Within r2SCAN+rVV10, NiAu₃Al₈ [Pm-3m] (remark: doubtful) is found to have an average DOS within approximately ±0.4 eV of the Fermi level of 0.293 states/eV per atom.

Mo₃RuCN [C2] was studied in SOGGA, where its average DOS within approximately ±0.4 eV of the Fermi level equals 0.635 states/eV per atom.

NaCl-type CrC was studied in PBEsol, where its average DOS within approximately ±0.4 eV of the Fermi level equals 0.953 states/eV per atom, its near-E_F spin polarization equals 34.79 %, its frequency of the highest optical mode at Γ in the computed cell equals 612.2 cm^-1 and its largest single-site spin moment (m_max) equals 0.878 Bohr magnetons.

SrZn5 [P6/mmm] was studied in PBEsol, where its average DOS within approximately ±0.4 eV of the Fermi level equals 0.376 states/eV per atom.

Within HSE06, Ge2SnTe4 [C2/m] is found to have an average DOS within approximately ±0.4 eV of the Fermi level of 0.320 states/eV per atom.

In₂TaAlB₈ [P6/mmm] was studied in AM05, where its average DOS within approximately ±0.4 eV of the Fermi level equals 0.271 states/eV per atom.

La₄Cu₂LiZnSi₄ [Imm2] was studied in PBEsol, where its average DOS within approximately ±0.4 eV of the Fermi level equals 0.580 states/eV per atom, its Voigt–Reuss–Hill shear modulus equals 43.41 GPa, its Hill-averaged Young's modulus equals 109.7 GPa, its frequency of the highest optical mode at Γ in the computed cell equals 483.6 cm^-1, its isotropic Poisson ratio (VRH) equals 0.264 and its isotropic aggregate V_P equals 4.901 km s⁻¹.

BaCa₂LaNi [P4/mmm] was studied in WC, where its average DOS within approximately ±0.4 eV of the Fermi level equals 1.004 states/eV per atom.

Within PBEsol, LaAg₃Au [Imm2] is found to have an average DOS within approximately ±0.4 eV of the Fermi level of 0.423 states/eV per atom and a frequency of the highest optical mode at Γ in the computed cell of 201.6 cm^-1.

Within vdW-DF3-opt1, InGeSb [P3m1] is found to have an average DOS within approximately ±0.4 eV of the Fermi level of 0.366 states/eV per atom.

Within r2SCAN, In₂Ga₄N₃Sb₃ [P3m1] is found to have an average DOS within approximately ±0.4 eV of the Fermi level of 0.162 states/eV per atom.

Ru4AlGe3 [Im-3m] was studied in LDA, where its average DOS within approximately ±0.4 eV of the Fermi level equals 0.345 states/eV per atom, its Voigt–Reuss–Hill shear modulus equals 97.90 GPa, its Hill-averaged Young's modulus equals 259.9 GPa, its frequency of the highest optical mode at Γ in the computed cell equals 326.7 cm^-1, its ΔH_mix relative to RuAl (Pm-3m) and RuGe (Pm-3m) equals -24.42 meV/atom and its isotropic Poisson ratio (VRH) equals 0.327.

Within HISS+SOC, Nb₃CuAu₂Zn₆ [Cmmm] (-1.2% strain applied along the [010] axis) is found to have an average DOS within approximately ±0.4 eV of the Fermi level of 0.301 states/eV per atom, an energy relative to the unstrained structure of 0.735 meV/atom and a uniaxial stress σ (positive in tension) of -1.086 GPa.

ScPdAu [I4mm] was studied in PBEsol, where its average DOS within approximately ±0.4 eV of the Fermi level equals 0.525 states/eV per atom and its frequency of the highest optical mode at Γ in the computed cell equals 243.0 cm^-1.

Within HSE06, BaWO₃ [Pm-3m] is found to have an average DOS within approximately ±0.4 eV of the Fermi level of 0.279 states/eV per atom.

LuScTi₄Co₆ [I4/mmm] was studied in PBEsol, where its average DOS within approximately ±0.4 eV of the Fermi level equals 0.939 states/eV per atom, its near-E_F spin polarization equals -1.53 % and its largest single-site spin moment (m_max) equals 0.229 Bohr magnetons.

Sr₂Zn₃NiSi₄N₂ [C222] was studied in rVV10, where its average DOS within approximately ±0.4 eV of the Fermi level equals 0.252 states/eV per atom.

PdPtAg₁₀ [C2/m] was studied in MS1, where its average DOS within approximately ±0.4 eV of the Fermi level equals 0.271 states/eV per atom and its ΔH_mix relative to PdAg₅ (Cmmm) and PtAg₅ (Cmmm) equals -2.545 meV/atom.

Hf₂ZrGa₃Al₆ [Fmmm] was studied in PBEsol, where its average DOS within approximately ±0.4 eV of the Fermi level equals 0.314 states/eV per atom.

Within PBEsol, Mg₂CaBN₃ [P6₃/mmc] ((0001) in-plane biaxial strain of -1%) is found to have an average DOS within approximately ±0.4 eV of the Fermi level of 0.199 states/eV per atom, an energy relative to the unstrained structure of 1.673 meV/atom and a ⟨σ_∥⟩ (tension positive) of -1.948 GPa.

Within SCAN+rVV10, IrPb [P6₃/mmc] is found to have an average DOS within approximately ±0.4 eV of the Fermi level of 0.644 states/eV per atom.

ScMnFe₄ [F-43m] was studied in r2SCAN, where its average DOS within approximately ±0.4 eV of the Fermi level equals 1.116 states/eV per atom, its near-E_F spin polarization equals -60.47 % and its largest single-site spin moment (m_max) equals 3.848 Bohr magnetons.

Lu₂HfN₃ [P-3m1] was studied in SOGGA11, where its average DOS within approximately ±0.4 eV of the Fermi level equals 0.169 states/eV per atom.

Within AM05, YMnFeAl₂C [Pmmm] is found to have an average DOS within approximately ±0.4 eV of the Fermi level of 0.677 states/eV per atom, a near-E_F spin polarization of -18.05 % and a largest single-site spin moment (m_max) of 0.362 Bohr magnetons.